{"formula": "MgY2Sc", "sg": "P4mm", "case": "(110) surface, 12.4 Å film", "xc": "r2SCAN meta-GGA", "γ_surf [J/m^2]": 1.03}
{"formula": "Y₂CuGa intermetallic", "sg": "P4/mmm", "case": "(110)-oriented surface, 9.7 Å thick film", "xc": "r²SCAN+SOC", "γ_surf [J/m^2]": 1.13}